Calculated properties

| compound | functional | remark | adsorbate W–O bond length [Å] |
|---|---|---|---|
| WHOF3 adsorbed on W(110) | rev-vdW-DF2 | some starts fell apart, so it may be short-lived | 2.20 |